DFT results

| crystal | space group | case | method | remark | result |
|---|---|---|---|---|---|
| In8NiSc2 | P4/mmm, #123 | - | MACE-MPA-0 (machine-learned potential) | - | shear modulus (Hill average) 24.95 GPa; Young's modulus (Hill average) 65.97 GPa; elastic constant C11 95.53 GPa; elastic constant C12 44.69 GPa; elastic constant C13 46.78 GPa; elastic constant C33 89.69 GPa |
| COS | R3m | - | r²SCAN+D3(BJ) | - | shear modulus (Hill average) 3.98 GPa; Young's modulus (Hill average) 10.01 GPa; elastic constant C11 10.97 GPa; elastic constant C12 4.67 GPa; elastic constant C13 0.81 GPa |
| S2Se3TeZn6 | Pm, #6 | - | PET-MAD-S 1.6 (machine-learned potential) | - | shear modulus (Hill average) 30.09 GPa; Young's modulus (Hill average) 77.69 GPa; Poisson's ratio (Hill average) 0.291; longitudinal speed of sound in a polycrystal 4.503 km/s; transverse speed of sound in a polycrystal 2.444 km/s; elastic Debye temperature 287.3 K |
| C2InSnTi4 | P-6m2, #187 | - | PET-OMAD-S (machine-learned potential) | - | shear modulus (Hill average) 87.51 GPa; Young's modulus (Hill average) 214.6 GPa; elastic constant C11 257.0 GPa; elastic constant C12 77.42 GPa; elastic constant C13 68.76 GPa; elastic constant C33 234.5 GPa |
| Al3CoGe2Sc3 | P-62m, #189 | - | PET-OMat-S (machine-learned potential) | - | shear modulus (Hill average) 72.75 GPa; Young's modulus (Hill average) 175.6 GPa; elastic constant C11 183.8 GPa; elastic constant C12 51.73 GPa; elastic constant C13 63.19 GPa; elastic constant C33 173.8 GPa |
| BrClI2N4Zr4 | Aem2, #39 | - | PET-OMat-S+D3(BJ) (machine-learned potential) | - | shear modulus (Hill average) 21.90 GPa; Young's modulus (Hill average) 54.69 GPa; highest zone-centre vibration of the computed cell 749.0 cm⁻¹; energy relative to the Fmm2 order -4.052 meV/atom; Poisson's ratio (Hill average) 0.249 |
| half-Heusler GeNiTi | - | - | SevenNet-l3i5 (machine-learned potential) | - | shear modulus (Hill average) 53.28 GPa; Young's modulus (Hill average) 144.8 GPa; elastic constant C11 246.3 GPa; elastic constant C12 132.6 GPa; elastic constant C44 51.04 GPa; Poisson's ratio (Hill average) 0.358 |
| LaFePdSb2 | P4/nmm | - | SevenNet-0 (machine-learned potential) | - | shear modulus (Hill average) 22.02 GPa; Young's modulus (Hill average) 59.89 GPa; elastic constant C11 112.8 GPa; elastic constant C12 37.44 GPa; elastic constant C13 61.64 GPa; elastic constant C33 94.94 GPa |
| ClScSe | Pmmn, #59 | fixed ScSCl cell | rev-vdW-DF2 | - | shear modulus (Hill average) 23.38 GPa; Young's modulus (Hill average) 60.18 GPa; Poisson's ratio (Hill average) 0.287 |
| scandium oxychloride | Pmmn, #59 | - | rev-vdW-DF2 | - | shear modulus (Hill average) 25.50 GPa; Young's modulus (Hill average) 62.51 GPa; Poisson's ratio (Hill average) 0.226 |
| O6Pd2Ti | P-31m, #162 | - | vdW-DF | - | shear modulus (Hill average) 95.99 GPa; Young's modulus (Hill average) 244.9 GPa; elastic constant C11 329.2 GPa; elastic constant C12 126.8 GPa; elastic constant C13 139.1 GPa |
| NbSnO4 | Cmmm | - | PET-OMat-S (machine-learned potential) | - | shear modulus (Hill average) 95.44 GPa; Young's modulus (Hill average) 241.5 GPa; Poisson's ratio (Hill average) 0.265; longitudinal speed of sound in a polycrystal 7.024 km/s; transverse speed of sound in a polycrystal 3.971 km/s; elastic Debye temperature 565.0 K |
| Ba2O6TlV | R-3, #148 | fixed Ba2TlNbO6 cell | DFT-PBEsol | - | shear modulus (Hill average) 32.63 GPa; Young's modulus (Hill average) 87.97 GPa; elastic constant C11 139.3 GPa; elastic constant C12 82.15 GPa; elastic constant C13 64.45 GPa |
| BeS7Zn6 | R3m, #160 | - | PET-OMat-S (machine-learned potential) | - | shear modulus (Hill average) 35.43 GPa; Young's modulus (Hill average) 91.19 GPa; elastic constant C11 122.9 GPa; elastic constant C12 47.11 GPa; elastic constant C13 40.03 GPa; elastic constant C33 142.5 GPa |
| CdPt6Ti | P4/mmm, #123 | - | PET-OMat-S (machine-learned potential) | - | shear modulus (Hill average) 76.25 GPa; Young's modulus (Hill average) 203.1 GPa; elastic constant C11 274.1 GPa; elastic constant C12 165.4 GPa; elastic constant C13 163.3 GPa; elastic constant C33 275.2 GPa |
| Fe5Ga4Si | P4/mmm, #123 | - | PET-OMat-S (machine-learned potential) | - | shear modulus (Hill average) 68.76 GPa; Young's modulus (Hill average) 182.3 GPa; elastic constant C11 242.2 GPa; elastic constant C12 151.1 GPa; elastic constant C13 147.8 GPa; elastic constant C33 202.6 GPa |
| As6NbO12 | R-3, #148 | - | SevenNet-l3i5 (machine-learned potential) | - | shear modulus (Hill average) 4.91 GPa; Young's modulus (Hill average) 10.15 GPa; elastic constant C11 13.56 GPa; elastic constant C12 2.68 GPa; elastic constant C13 -0.61 GPa; elastic constant C33 6.24 GPa |
| Si4Ta5Zr | P4/m, #83 | - | PET-OMat-S (machine-learned potential) | - | shear modulus (Hill average) 110.2 GPa; Young's modulus (Hill average) 277.6 GPa; elastic constant C11 339.7 GPa; elastic constant C12 113.7 GPa; elastic constant C13 131.2 GPa; elastic constant C33 301.4 GPa |
| As2Mg | Cmce, #64 | - | DFT-PBEsol | - | shear modulus (Hill average) 31.36 GPa; Young's modulus (Hill average) 79.40 GPa; Poisson's ratio (Hill average) 0.266; longitudinal speed of sound in a polycrystal 4.668 km/s; transverse speed of sound in a polycrystal 2.635 km/s; elastic Debye temperature 314.6 K |
| INiO6Rb | P312, #149 | fixed KNiO6I cell | DFT-PBEsol | - | shear modulus (Hill average) 35.49 GPa; Young's modulus (Hill average) 92.32 GPa; elastic constant C11 183.8 GPa; elastic constant C12 80.51 GPa; elastic constant C13 41.06 GPa |
| Ge4NiPt | P2_12_12, #18 | - | MACE-MPA-0 (machine-learned potential) | - | shear modulus (Hill average) 37.71 GPa; Young's modulus (Hill average) 101.6 GPa; Poisson's ratio (Hill average) 0.347; longitudinal speed of sound in a polycrystal 4.269 km/s; transverse speed of sound in a polycrystal 2.067 km/s; elastic Debye temperature 268.6 K |
| CFe2Ga | P6_3/mmc, #194 | - | SevenNet-0 (machine-learned potential) | not the ground state | shear modulus (Hill average) 40.16 GPa; Young's modulus (Hill average) 109.8 GPa; elastic constant C11 210.7 GPa; elastic constant C12 126.4 GPa; elastic constant C13 98.42 GPa; elastic constant C33 179.7 GPa |
| CoNa2S2 | Ibam, #72 | - | PET-OMat-S (machine-learned potential) | - | shear modulus (Hill average) 18.05 GPa; Young's modulus (Hill average) 45.67 GPa; Poisson's ratio (Hill average) 0.265; longitudinal speed of sound in a polycrystal 4.471 km/s; transverse speed of sound in a polycrystal 2.528 km/s; elastic Debye temperature 309.0 K |
| Cu2Ru3Ti2W | P4mm, #99 | fixed Ta2Ti2WRu3 cell | SevenNet-0 (machine-learned potential) | - | shear modulus (Hill average) 27.61 GPa; Young's modulus (Hill average) 77.23 GPa; elastic constant C11 152.9 GPa; elastic constant C12 108.0 GPa; elastic constant C13 117.0 GPa; elastic constant C33 152.5 GPa |
| AlCoFe | P6_3/mmc, #194 | - | MACE-MPA-0 (machine-learned potential) | - | shear modulus (Hill average) 51.99 GPa; Young's modulus (Hill average) 142.0 GPa; elastic constant C11 331.2 GPa; elastic constant C12 154.8 GPa; elastic constant C13 78.84 GPa; elastic constant C33 310.2 GPa |
| Ge2HfO8Zr | Pm, #6 | - | SevenNet-l3i5 (machine-learned potential) | - | shear modulus (Hill average) 28.99 GPa; Young's modulus (Hill average) 78.41 GPa; Poisson's ratio (Hill average) 0.352; longitudinal speed of sound in a polycrystal 4.476 km/s; transverse speed of sound in a polycrystal 2.138 km/s; elastic Debye temperature 314.0 K |
| CuS6Y3 | P-1, #2 | - | MACE-MPA-0 (machine-learned potential) | - | shear modulus (Hill average) 21.43 GPa; Young's modulus (Hill average) 57.58 GPa; Poisson's ratio (Hill average) 0.343; longitudinal speed of sound in a polycrystal 4.829 km/s; transverse speed of sound in a polycrystal 2.360 km/s; elastic Debye temperature 279.3 K |
| Mo8Co | I4/mmm | - | SevenNet-0 (machine-learned potential) | - | shear modulus (Hill average) 23.91 GPa; Young's modulus (Hill average) 69.50 GPa; elastic constant C11 295.8 GPa; elastic constant C12 222.5 GPa; elastic constant C13 222.0 GPa; elastic constant C33 305.2 GPa |
| Mg2Se3Te2Zn3 | Cm, #8 | - | PET-OMAD-S+D3(BJ) (machine-learned potential) | - | shear modulus (Hill average) 18.61 GPa; Young's modulus (Hill average) 50.03 GPa; Poisson's ratio (Hill average) 0.344; longitudinal speed of sound in a polycrystal 4.023 km/s; transverse speed of sound in a polycrystal 1.960 km/s; elastic Debye temperature 223.4 K |
| IrNbSi | F-43m, #216 | fixed NbIrGe cell | DFT-PBEsol | - | shear modulus (Hill average) 82.97 GPa; Young's modulus (Hill average) 217.2 GPa; elastic constant C11 272.3 GPa; elastic constant C12 147.4 GPa; elastic constant C44 100.3 GPa |
| Ti2Al3Co3 | R-3m | on the lattice of Ti2Al3Pt3 | PET-OMat-S (machine-learned potential) | - | shear modulus (Hill average) 42.13 GPa; Young's modulus (Hill average) 102.7 GPa; elastic constant C11 142.5 GPa; elastic constant C12 30.81 GPa; elastic constant C13 33.04 GPa; elastic constant C33 83.50 GPa |
| NbW2 | Fd-3m, #227 | fixed ZrW2 cell | PET-OMAD-S (machine-learned potential) | - | shear modulus (Hill average) 77.06 GPa; Young's modulus (Hill average) 205.1 GPa; elastic constant C11 288.7 GPa; elastic constant C12 158.4 GPa; elastic constant C44 86.22 GPa; Poisson's ratio (Hill average) 0.331 |